Relaxed structures from a DFT study of SiHCl2 adsorbed on Si-terminated MnP-type RhSi(011) (axes b < a < c) precovered with 4.4 CH2CHCH2 per nm²

They can include metastable forms and reference structures, such as a clean host or a free molecule. Learned potentials proposed many of the starting structures, and made any amorphous part.

A slab (C21Cl2H36Rh48Si49), relaxed in rev-vdW-DF2 with the first 48 atoms held:
156
Lattice="13.2151 0 0 -5.5688 11.9845 0 0 0 25" pbc="T T F"
Si 12.645 1.027 6
Si 5.431 1.414 6
Si 7.949 4.023 6
Si 0.735 4.41 6
Si 3.253 7.019 6
Si 9.255 7.406 6
Si -1.443 10.016 6
Si 4.559 10.403 6
Rh 10.353 0.718 6.726
Rh 1.421 2.201 6.726
Rh 5.657 3.714 6.726
Rh 9.94 5.197 6.726
Rh 0.961 6.71 6.726
Rh 5.244 8.194 6.726
Rh -3.735 9.707 6.726
Rh 0.548 11.19 6.726
Rh 3.475 0.243 6.992
Rh 7.711 1.756 6.992
Rh -1.221 3.239 6.992
Rh 3.015 4.752 6.992
Rh 7.298 6.235 6.992
Rh -1.681 7.748 6.992
Rh 2.602 9.231 6.992
Rh 6.838 10.744 6.992
Si 3.701 2.543 7.718
Si 9.702 2.93 7.718
Si -0.995 5.539 7.718
Si 5.006 5.926 7.718
Si 7.524 8.535 7.718
Si 0.31 8.922 7.718
Si 2.828 11.531 7.718
Si -4.386 11.918 7.718
Si 0.161 2.173 8.795
Si 6.162 2.559 8.795
Si 8.68 5.169 8.795
Si 1.466 5.556 8.795
Si 3.984 8.165 8.795
Si -3.23 8.552 8.795
Si -0.712 11.161 8.795
Si 5.289 11.548 8.795
Rh 6.848 0.35 9.521
Rh 11.084 1.863 9.521
Rh 2.152 3.346 9.521
Rh 6.388 4.859 9.521
Rh -2.544 6.343 9.521
Rh 1.692 7.856 9.521
Rh 5.975 9.339 9.521
Rh -3.004 10.852 9.521
Rh 4.226 1.41 9.716
Rh 8.053 7.386 9.707
Rh -0.962 8.925 9.696
Rh 3.375 10.403 9.745
Rh 8.441 2.904 9.773
Rh -0.47 4.384 9.752
Rh 3.737 5.899 9.776
Rh 7.578 11.943 9.754
Si 1.078 10.048 10.426
Si 9.148 0.699 10.519
Si 1.951 1.093 10.464
Si 10.473 4.064 10.502
Si -0.281 6.719 10.452
Si 5.76 7.073 10.486
Si 8.238 9.714 10.452
Si 4.433 3.696 10.587
Si 5.563 0.472 11.594
Si 0.995 3.417 11.639
Si 6.971 3.802 11.634
Si 11.578 0.765 11.656
Si 9.478 6.399 11.687
Si 2.24 6.799 11.666
Si 4.768 9.372 11.721
Si -2.481 9.817 11.71
Rh 3.276 0.191 12.181
Rh 7.146 6.131 12.178
Rh -1.685 7.596 12.151
Rh 2.414 9.111 12.197
Rh 6.812 10.505 12.183
Rh 7.636 1.593 12.386
Rh -1.308 3.104 12.384
Rh 9.231 4.117 12.448
Rh 0.27 5.607 12.403
Rh 8.815 8.573 12.378
Rh -0.209 10.139 12.36
Rh 0.588 1.086 12.451
Rh 2.956 4.624 12.453
Rh 4.517 7.116 12.465
Rh 4.092 11.547 12.581
Rh 5.006 2.639 12.736
Si 1.783 11.237 12.96
Si 9.922 1.976 13.34
Si 2.681 2.289 13.259
Si 5.371 4.979 13.338
Si -2.024 5.379 13.255
Si 0.471 7.956 13.267
Si 6.587 8.247 13.32
Si -4.201 10.888 13.297
Si 6.544 1.814 14.407
H 4.888 2.138 14.403
C -0.372 3.052 14.402
C 0.456 1.854 14.518
H 0.206 3.977 14.511
H 1.584 5.898 14.523
C 2.474 5.264 14.57
H 5.976 11.573 14.56
H 3.768 7.006 14.716
H 4.34 9.736 14.726
C 4.922 11.816 14.744
C 3.703 5.907 14.789
C 4.018 10.771 14.826
H -0.08 0.983 14.925
C 1.889 2.027 14.971
H -1.259 3.076 15.039
C 10.159 1.243 15.11
H 2.321 4.341 15.12
C -2.191 5.719 15.148
H -0.007 9.285 15.15
C 4.889 5.148 15.207
H -2.52 6.775 15.155
C 6.909 8.002 15.232
C 0.365 8.241 15.181
H -2.58 9.034 15.218
C -4.085 10.647 15.21
H 2.329 1.083 15.321
H 7.996 8.197 15.288
H 3.062 10.931 15.327
H 6.808 6.921 15.39
H 8.247 10.03 15.424
Cl 6.281 0.006 15.546
H 9.034 4.888 15.545
H -1.185 5.687 15.599
H -0.451 7.629 15.593
H 9.206 1.302 15.654
H 10.93 1.716 15.729
H 4.648 4.178 15.655
H 2.429 8.774 15.75
C -2.858 9.971 15.718
H -4.245 11.594 15.744
H 2.011 2.768 15.778
H 5.608 5.696 15.816
C 10.067 4.88 15.91
Cl 7.169 3.049 15.974
C 1.565 8.172 16.053
H 6.332 9.87 16.243
C 6.177 8.786 16.259
C -2.098 10.426 16.72
C 10.379 4.142 16.982
H -1.215 9.885 17.064
C 1.652 7.436 17.168
C 5.348 8.295 17.19
H -2.334 11.36 17.237
H 5.146 7.226 17.285
H -1.817 4.123 17.381
H 9.632 3.542 17.502
H 0.815 6.821 17.511
H 2.559 7.424 17.774
H 4.85 8.956 17.901

A slab (C21Cl2H36Rh48Si49), relaxed in rev-vdW-DF2 with the first 48 atoms held:
156
Lattice="13.2151 0 0 -5.5688 11.9845 0 0 0 25" pbc="T T F"
Si 12.645 1.027 6
Si 5.431 1.414 6
Si 7.949 4.023 6
Si 0.735 4.41 6
Si 3.253 7.019 6
Si 9.255 7.406 6
Si -1.443 10.016 6
Si 4.559 10.403 6
Rh 10.353 0.718 6.726
Rh 1.421 2.201 6.726
Rh 5.657 3.714 6.726
Rh 9.94 5.197 6.726
Rh 0.961 6.71 6.726
Rh 5.244 8.194 6.726
Rh -3.735 9.707 6.726
Rh 0.548 11.19 6.726
Rh 3.475 0.243 6.992
Rh 7.711 1.756 6.992
Rh -1.221 3.239 6.992
Rh 3.015 4.752 6.992
Rh 7.298 6.235 6.992
Rh -1.681 7.748 6.992
Rh 2.602 9.231 6.992
Rh 6.838 10.744 6.992
Si 3.701 2.543 7.718
Si 9.702 2.93 7.718
Si -0.995 5.539 7.718
Si 5.006 5.926 7.718
Si 7.524 8.535 7.718
Si 0.31 8.922 7.718
Si 2.828 11.531 7.718
Si -4.386 11.918 7.718
Si 0.161 2.173 8.795
Si 6.162 2.559 8.795
Si 8.68 5.169 8.795
Si 1.466 5.556 8.795
Si 3.984 8.165 8.795
Si -3.23 8.552 8.795
Si -0.712 11.161 8.795
Si 5.289 11.548 8.795
Rh 6.848 0.35 9.521
Rh 11.084 1.863 9.521
Rh 2.152 3.346 9.521
Rh 6.388 4.859 9.521
Rh -2.544 6.343 9.521
Rh 1.692 7.856 9.521
Rh 5.975 9.339 9.521
Rh -3.004 10.852 9.521
Rh 4.227 1.41 9.714
Rh -0.471 4.382 9.749
Rh 8.052 7.384 9.709
Rh -0.96 8.926 9.697
Rh 3.372 10.401 9.747
Rh 7.578 11.943 9.745
Rh 8.441 2.906 9.77
Rh 3.738 5.899 9.778
Si -0.281 6.718 10.447
Si 8.241 9.712 10.45
Si 1.077 10.046 10.44
Si 9.147 0.698 10.519
Si 1.949 1.095 10.46
Si 10.473 4.064 10.5
Si 5.762 7.069 10.491
Si 4.43 3.693 10.59
Si 5.567 0.462 11.596
Si 0.993 3.402 11.641
Si 6.969 3.811 11.634
Si 11.575 0.768 11.653
Si 9.473 6.402 11.688
Si 2.232 6.794 11.672
Si 4.768 9.38 11.716
Si -2.478 9.805 11.696
Rh -1.687 7.591 12.145
Rh 3.28 0.188 12.165
Rh 7.141 6.142 12.205
Rh 2.415 9.111 12.208
Rh 6.819 10.515 12.169
Rh 7.637 1.598 12.371
Rh -1.313 3.104 12.379
Rh 9.225 4.119 12.445
Rh 0.265 5.593 12.39
Rh 8.801 8.569 12.378
Rh -0.209 10.126 12.383
Rh 0.584 1.073 12.451
Rh 2.955 4.61 12.451
Rh 4.51 7.118 12.46
Rh 4.092 11.551 12.589
Rh 4.999 2.628 12.741
Si 1.78 11.237 12.981
Si 9.918 1.981 13.337
Si 2.673 2.268 13.276
Si 5.364 4.973 13.323
Si -2.033 5.382 13.253
Si 0.468 7.937 13.278
Si 6.552 8.26 13.324
Si -4.157 10.883 13.29
Si 6.563 1.844 14.392
H 4.896 2.103 14.41
C -0.393 3.06 14.396
C 0.414 1.847 14.511
H 0.209 3.971 14.498
H 1.603 5.816 14.539
H 6.03 11.64 14.525
C 2.518 5.221 14.592
H 3.735 7.013 14.67
H 4.432 9.749 14.705
C 4.974 11.844 14.738
C 3.724 5.915 14.781
C 4.102 10.777 14.834
H -0.131 0.984 14.923
C 1.846 1.994 14.974
H -1.274 3.109 15.04
C 10.166 1.259 15.109
H 2.414 4.293 15.145
C -2.23 5.731 15.142
H -2.497 6.806 15.145
H -3.86 9.367 15.146
H -1.583 10.634 15.079
C 4.948 5.213 15.185
C 0.39 7.955 15.219
C 6.737 8.573 15.239
C -3.782 10.47 15.154
H 2.249 1.04 15.334
H 6.803 9.676 15.254
H 3.153 10.921 15.346
H 7.757 8.202 15.445
H -0.509 8.587 15.373
Cl 6.415 0.001 15.521
H 8.952 4.978 15.508
H 9.209 1.283 15.648
H -1.243 5.644 15.621
H 0.13 6.955 15.592
H 10.917 1.755 15.735
H 4.758 4.271 15.711
H 5.688 5.831 15.695
H 1.835 9.522 15.74
C -2.452 10.831 15.721
H 1.97 2.729 15.788
H -4.596 10.834 15.806
C 9.979 4.936 15.889
Cl 7.162 3.061 15.975
C 1.524 8.509 16
H 4.768 8.364 16.233
C 5.833 8.138 16.337
C -2.263 11.353 16.938
C 10.254 4.195 16.969
C 2.152 7.88 17
H 1.871 6.869 17.307
H -1.267 11.584 17.316
H 11.268 4.147 17.377
H 9.486 3.619 17.485
C 6.244 7.529 17.456
H 7.297 7.278 17.618
H 2.955 8.361 17.562
H -3.108 11.569 17.599
H 5.541 7.25 18.242

A slab (C21Cl2H36Rh48Si49), relaxed in rev-vdW-DF2 with the first 48 atoms held:
156
Lattice="13.2151 0 0 -5.5688 11.9845 0 0 0 25" pbc="T T F"
Si 12.645 1.027 6
Si 5.431 1.414 6
Si 7.949 4.023 6
Si 0.735 4.41 6
Si 3.253 7.019 6
Si 9.255 7.406 6
Si -1.443 10.016 6
Si 4.559 10.403 6
Rh 10.353 0.718 6.726
Rh 1.421 2.201 6.726
Rh 5.657 3.714 6.726
Rh 9.94 5.197 6.726
Rh 0.961 6.71 6.726
Rh 5.244 8.194 6.726
Rh -3.735 9.707 6.726
Rh 0.548 11.19 6.726
Rh 3.475 0.243 6.992
Rh 7.711 1.756 6.992
Rh -1.221 3.239 6.992
Rh 3.015 4.752 6.992
Rh 7.298 6.235 6.992
Rh -1.681 7.748 6.992
Rh 2.602 9.231 6.992
Rh 6.838 10.744 6.992
Si 3.701 2.543 7.718
Si 9.702 2.93 7.718
Si -0.995 5.539 7.718
Si 5.006 5.926 7.718
Si 7.524 8.535 7.718
Si 0.31 8.922 7.718
Si 2.828 11.531 7.718
Si -4.386 11.918 7.718
Si 0.161 2.173 8.795
Si 6.162 2.559 8.795
Si 8.68 5.169 8.795
Si 1.466 5.556 8.795
Si 3.984 8.165 8.795
Si -3.23 8.552 8.795
Si -0.712 11.161 8.795
Si 5.289 11.548 8.795
Rh 6.848 0.35 9.521
Rh 11.084 1.863 9.521
Rh 2.152 3.346 9.521
Rh 6.388 4.859 9.521
Rh -2.544 6.343 9.521
Rh 1.692 7.856 9.521
Rh 5.975 9.339 9.521
Rh -3.004 10.852 9.521
Rh 8.442 2.92 9.711
Rh 8.061 7.387 9.699
Rh -0.959 8.928 9.701
Rh 7.581 11.944 9.749
Rh 4.25 1.441 9.765
Rh -0.466 4.381 9.751
Rh 3.729 5.912 9.78
Rh 3.373 10.4 9.757
Si 5.78 7.072 10.45
Si 8.243 9.716 10.449
Si 9.135 0.707 10.509
Si 1.967 1.078 10.494
Si 10.467 4.063 10.485
Si -0.277 6.719 10.452
Si 1.085 10.038 10.477
Si 4.411 3.736 10.555
Si 6.939 3.759 11.645
Si 5.575 0.427 11.65
Si 11.564 0.744 11.661
Si 0.988 3.388 11.655
Si 9.48 6.388 11.675
Si 2.234 6.809 11.698
Si 4.76 9.389 11.714
Si -2.465 9.808 11.712
Rh 7.151 6.118 12.136
Rh -1.683 7.577 12.15
Rh 3.265 0.161 12.242
Rh 7.674 1.551 12.18
Rh 6.825 10.498 12.181
Rh 2.405 9.12 12.269
Rh -1.349 3.081 12.367
Rh 9.2 4.1 12.409
Rh 0.27 5.572 12.39
Rh 4.53 7.133 12.392
Rh 8.823 8.564 12.363
Rh -0.207 10.114 12.403
Rh 0.575 1.084 12.453
Rh 2.995 4.609 12.481
Rh 5 2.563 12.635
Rh 4.088 11.506 12.595
Si 1.759 11.307 13.095
Si -2.045 5.359 13.238
Si 9.829 1.954 13.305
Si 2.706 2.255 13.316
Si 5.348 4.984 13.266
Si 0.465 7.914 13.285
Si 6.592 8.226 13.291
Si -4.189 10.873 13.3
C -0.529 3.014 14.402
C 0.38 1.875 14.5
H 2.563 6.617 14.485
H 5.999 11.716 14.537
H -0.014 3.966 14.577
C 2.473 5.532 14.571
Si 6 2.048 14.669
H 4.593 9.694 14.701
C 4.923 11.837 14.71
H 1.473 5.154 14.791
C 4.153 10.685 14.798
H -0.09 0.962 14.896
C 1.772 2.164 14.99
H 11.79 2.954 15.023
C 3.563 4.817 15.03
H 8.655 5.101 15.049
C 10.008 1.222 15.082
C 4.93 5.332 15.123
C -2.425 5.642 15.115
H 8.1 8.21 15.147
H 7.234 2.71 15.197
H -2.587 6.735 15.161
C 0.346 7.831 15.219
C 7.022 7.956 15.179
C -4.058 10.687 15.218
H 4.958 6.421 15.264
H 6.987 6.867 15.329
H 3.2 10.719 15.322
Cl 0.982 11.89 15.26
H 3.425 3.803 15.39
H -0.593 8.396 15.363
H -2.774 8.903 15.37
H 9.002 1.185 15.526
H 2.225 1.321 15.53
H 0.148 6.794 15.53
H 8.23 10.172 15.506
C 9.584 4.921 15.611
H 1.795 3.036 15.659
H -1.546 5.422 15.743
C -2.871 9.941 15.716
H -4.095 11.679 15.688
H 10.675 1.738 15.784
H 1.63 9.494 15.841
H 5.547 4.81 15.865
C 1.432 8.436 16.029
C 6.365 8.674 16.305
H 6.348 9.768 16.254
Cl 4.864 2.169 16.515
C -1.941 10.449 16.533
C 9.552 4.101 16.668
H -1.094 9.858 16.885
H -1.994 11.482 16.885
H 8.633 3.6 16.977
C 2.163 7.811 16.96
H 2.002 6.757 17.204
H 10.447 3.911 17.269
C 5.818 8.089 17.378
H 5.808 7.004 17.502
H 2.947 8.332 17.509
H 5.375 8.682 18.178

A slab (C21Cl2H36Rh48Si49), relaxed in rev-vdW-DF2 with the first 48 atoms held:
156
Lattice="13.2151 0 0 -5.5688 11.9845 0 0 0 25" pbc="T T F"
Si 12.645 1.027 6
Si 5.431 1.414 6
Si 7.949 4.023 6
Si 0.735 4.41 6
Si 3.253 7.019 6
Si 9.255 7.406 6
Si -1.443 10.016 6
Si 4.559 10.403 6
Rh 10.353 0.718 6.726
Rh 1.421 2.201 6.726
Rh 5.657 3.714 6.726
Rh 9.94 5.197 6.726
Rh 0.961 6.71 6.726
Rh 5.244 8.194 6.726
Rh -3.735 9.707 6.726
Rh 0.548 11.19 6.726
Rh 3.475 0.243 6.992
Rh 7.711 1.756 6.992
Rh -1.221 3.239 6.992
Rh 3.015 4.752 6.992
Rh 7.298 6.235 6.992
Rh -1.681 7.748 6.992
Rh 2.602 9.231 6.992
Rh 6.838 10.744 6.992
Si 3.701 2.543 7.718
Si 9.702 2.93 7.718
Si -0.995 5.539 7.718
Si 5.006 5.926 7.718
Si 7.524 8.535 7.718
Si 0.31 8.922 7.718
Si 2.828 11.531 7.718
Si -4.386 11.918 7.718
Si 0.161 2.173 8.795
Si 6.162 2.559 8.795
Si 8.68 5.169 8.795
Si 1.466 5.556 8.795
Si 3.984 8.165 8.795
Si -3.23 8.552 8.795
Si -0.712 11.161 8.795
Si 5.289 11.548 8.795
Rh 6.848 0.35 9.521
Rh 11.084 1.863 9.521
Rh 2.152 3.346 9.521
Rh 6.388 4.859 9.521
Rh -2.544 6.343 9.521
Rh 1.692 7.856 9.521
Rh 5.975 9.339 9.521
Rh -3.004 10.852 9.521
Rh 4.225 1.41 9.716
Rh 8.062 7.39 9.696
Rh -0.962 8.924 9.697
Rh 3.372 10.403 9.741
Rh 8.439 2.905 9.773
Rh -0.467 4.385 9.753
Rh 3.731 5.891 9.797
Rh 7.579 11.943 9.75
Si 5.783 7.073 10.442
Si 1.076 10.049 10.428
Si 9.143 0.7 10.524
Si 1.954 1.09 10.466
Si 10.47 4.066 10.495
Si -0.276 6.716 10.455
Si 8.244 9.716 10.454
Si 4.43 3.69 10.6
Si 5.561 0.483 11.602
Si 0.998 3.413 11.643
Si 11.571 0.758 11.651
Si 6.962 3.812 11.653
Si 9.495 6.404 11.686
Si 2.249 6.791 11.692
Si 4.775 9.414 11.719
Si -2.472 9.816 11.708
Rh 7.166 6.146 12.142
Rh 3.276 0.192 12.19
Rh -1.67 7.594 12.154
Rh 2.42 9.114 12.193
Rh 6.826 10.511 12.187
Rh 0.58 1.078 12.443
Rh 7.631 1.6 12.395
Rh -1.32 3.095 12.365
Rh 9.228 4.123 12.443
Rh 0.287 5.595 12.409
Rh 4.53 7.15 12.379
Rh 8.827 8.576 12.378
Rh -0.204 10.139 12.364
Rh 2.996 4.614 12.546
Rh 4.09 11.558 12.595
Rh 5.013 2.657 12.747
Si 1.782 11.24 12.959
Si -2.018 5.374 13.246
Si 9.908 1.983 13.347
Si 2.661 2.261 13.269
Si 5.36 5.069 13.295
Si 0.478 7.952 13.273
Si 6.591 8.248 13.301
Si -4.19 10.886 13.306
Si 6.531 1.824 14.416
H 4.885 2.201 14.425
C -0.465 3.011 14.387
C 0.397 1.837 14.497
H 0.095 3.942 14.519
H 2.464 6.596 14.523
C 2.376 5.512 14.598
H 5.964 11.588 14.58
H 4.341 9.732 14.74
C 4.012 10.766 14.84
C 4.907 11.819 14.758
H -0.104 0.951 14.913
H 1.385 5.139 14.86
C 1.808 2.093 14.976
H -1.347 3.016 15.029
C 3.502 4.808 14.991
C 10.123 1.242 15.12
C 4.841 5.407 15.112
C -2.188 5.713 15.139
H -2.513 6.771 15.141
C 6.939 7.965 15.206
C 0.376 8.234 15.188
H 8.024 8.179 15.237
H -2.631 8.989 15.243
H -0.035 9.264 15.152
C -4.076 10.657 15.219
H 4.783 6.495 15.251
H 3.051 10.922 15.334
H 2.266 1.21 15.445
H 3.405 3.789 15.355
H 6.853 6.88 15.363
H 8.231 10.081 15.448
Cl 6.247 0.017 15.545
H 9.031 4.893 15.539
H 9.155 1.287 15.638
H -1.184 5.681 15.596
H -0.415 7.597 15.61
H 1.845 2.922 15.698
H 2.443 8.802 15.717
C -2.875 9.941 15.733
H -4.19 11.618 15.739
H 10.869 1.715 15.769
H 5.462 4.936 15.883
C 10.064 4.883 15.905
Cl 7.163 3.044 16
C 1.58 8.22 16.059
H 6.297 9.825 16.201
C 6.23 8.733 16.263
C -2.099 10.379 16.73
C 10.371 4.151 16.982
H -1.236 9.812 17.082
C 1.675 7.552 17.215
H -2.303 11.327 17.236
C 5.525 8.212 17.276
H -1.825 4.128 17.381
H 5.423 7.134 17.415
H 9.621 3.558 17.505
H 0.841 6.955 17.598
H 2.586 7.578 17.815
H 5.038 8.855 18.011

A slab (C21H35Rh48Si48), relaxed in rev-vdW-DF2 with the first 48 atoms held:
152
Lattice="13.2151 0 0 -5.5688 11.9845 0 0 0 25" pbc="T T F"
Si 12.645 1.027 6
Si 5.431 1.414 6
Si 7.949 4.023 6
Si 0.735 4.41 6
Si 3.253 7.019 6
Si 9.255 7.406 6
Si -1.443 10.016 6
Si 4.559 10.403 6
Rh 10.353 0.718 6.726
Rh 1.421 2.201 6.726
Rh 5.657 3.714 6.726
Rh 9.94 5.197 6.726
Rh 0.961 6.71 6.726
Rh 5.244 8.194 6.726
Rh -3.735 9.707 6.726
Rh 0.548 11.19 6.726
Rh 3.475 0.243 6.992
Rh 7.711 1.756 6.992
Rh -1.221 3.239 6.992
Rh 3.015 4.752 6.992
Rh 7.298 6.235 6.992
Rh -1.681 7.748 6.992
Rh 2.602 9.231 6.992
Rh 6.838 10.744 6.992
Si 3.701 2.543 7.718
Si 9.702 2.93 7.718
Si -0.995 5.539 7.718
Si 5.006 5.926 7.718
Si 7.524 8.535 7.718
Si 0.31 8.922 7.718
Si 2.828 11.531 7.718
Si -4.386 11.918 7.718
Si 0.161 2.173 8.795
Si 6.162 2.559 8.795
Si 8.68 5.169 8.795
Si 1.466 5.556 8.795
Si 3.984 8.165 8.795
Si -3.23 8.552 8.795
Si -0.712 11.161 8.795
Si 5.289 11.548 8.795
Rh 6.848 0.35 9.521
Rh 11.084 1.863 9.521
Rh 2.152 3.346 9.521
Rh 6.388 4.859 9.521
Rh -2.544 6.343 9.521
Rh 1.692 7.856 9.521
Rh 5.975 9.339 9.521
Rh -3.004 10.852 9.521
Rh 4.23 1.406 9.713
Rh 8.444 2.923 9.722
Rh 8.054 7.384 9.702
Rh -0.959 8.925 9.703
Rh 7.576 11.94 9.75
Rh -0.468 4.384 9.754
Rh 3.731 5.915 9.763
Rh 3.374 10.397 9.751
Si 9.135 0.705 10.506
Si 1.945 1.098 10.464
Si 4.394 3.729 10.519
Si 10.473 4.064 10.489
Si -0.275 6.717 10.462
Si 5.758 7.074 10.484
Si 8.234 9.714 10.454
Si 1.075 10.048 10.471
Si 5.566 0.45 11.642
Si 6.971 3.762 11.647
Si 11.572 0.756 11.665
Si 0.995 3.421 11.658
Si 9.477 6.402 11.669
Si 2.239 6.814 11.7
Si 4.766 9.361 11.735
Si -2.463 9.809 11.709
Rh 3.263 0.175 12.169
Rh 7.686 1.544 12.2
Rh 7.146 6.127 12.159
Rh -1.681 7.592 12.162
Rh 2.417 9.126 12.245
Rh 6.819 10.498 12.196
Rh 0.582 1.086 12.45
Rh -1.323 3.1 12.39
Rh 9.218 4.115 12.417
Rh 2.949 4.627 12.45
Rh 0.261 5.607 12.423
Rh 8.818 8.57 12.372
Rh -0.204 10.132 12.424
Rh 4.973 2.62 12.452
Rh 4.527 7.097 12.466
Rh 4.101 11.533 12.565
Si 1.772 11.313 13.006
Si 9.855 1.978 13.286
Si 2.71 2.274 13.257
Si 5.375 4.878 13.254
Si -2.043 5.38 13.252
Si 0.484 7.931 13.302
Si 6.576 8.24 13.311
Si -4.195 10.882 13.291
C -0.397 3.035 14.411
C 0.452 1.847 14.508
H 0.162 3.971 14.549
C 2.677 5.234 14.622
H 1.865 5.962 14.614
H 5.816 11.651 14.67
H 4.167 9.807 14.804
C 4.754 11.892 14.791
H -0.077 0.962 14.898
C 3.957 5.735 14.932
C 3.847 10.846 14.853
C 1.88 2.015 14.971
H -1.287 3.02 15.046
H 8.605 5.481 14.971
H 4.113 6.824 14.956
H -1.972 9.585 14.99
C 9.961 1.324 15.093
H 2.41 4.292 15.091
C -2.428 5.701 15.124
C 5.103 4.856 15.184
H -2.449 6.804 15.19
C 6.817 8.026 15.231
C 0.423 8.148 15.234
C -3.894 10.604 15.191
H 2.304 1.067 15.323
H 7.921 8.022 15.307
H 0.08 9.202 15.253
H 2.868 11.019 15.313
H -4.452 9.687 15.425
H 8.954 1.405 15.53
H 4.839 3.846 15.522
C 9.475 5.132 15.545
H 6.503 7 15.458
C -2.46 10.405 15.532
H -0.395 7.532 15.639
H 10.679 1.821 15.757
H 1.997 2.757 15.778
H -1.602 5.346 15.764
H 5.928 5.28 15.762
H 2.514 8.612 15.767
H -4.348 11.415 15.784
C 1.637 8.035 16.084
H 6.527 10.024 16.12
C 6.221 8.975 16.203
C -1.741 11.121 16.405
C 9.283 4.249 16.532
H -0.687 10.903 16.589
H 8.288 3.866 16.768
H -2.18 11.941 16.98
H 10.112 3.883 17.144
C 1.72 7.297 17.196
C 5.339 8.639 17.153
H 5.013 7.604 17.285
H 0.871 6.705 17.551
H 2.634 7.256 17.79
H 4.917 9.382 17.831
